Calculated properties

Compound; Space group; Theory; Average volume per atom [Å^3/atom]
Ti4VO5; C2/m; DFT (r2SCAN); 10.7